DFT results

C interstitial at the asymmetric Σ27 (1 -4 1)/(-11 -4 5) grain boundary in bcc Mo (θ = 35.4°), site ranked 57 of 67 from the most stable by a learned potential, 0.79 solute atoms per nm² by LAK + Landauer transport (remark: the same calculation in r2SCAN missed its lab check on pure metals' clean boundaries) => change in specific resistance relative to the clean grain boundary 0.032 fΩ m², specific resistance 1.03 fΩ m², mean electron reflectance with the (1 -4 1) grain as the incident side 55.1 %, mean electron reflectance with the (-11 -4 5) grain as the incident side 54.3 %, Landauer conductance per unit area 0.5321 ×10¹⁵ S/m²
hcp Ru (11-23)[1-100] symmetrical tilt grain boundary containing W, substituting for Ru, 1.21 solute atoms per nm² by PBEsol + Landauer transport (remark: the same calculation in r2SCAN missed its lab check on pure metals' clean boundaries; may not be converged) => change in specific resistance relative to the clean grain boundary -0.003 fΩ m², specific resistance 0.645 fΩ m², mean electron reflectivity 52.7 %, Landauer conductance per unit area 0.8176 ×10¹⁵ S/m²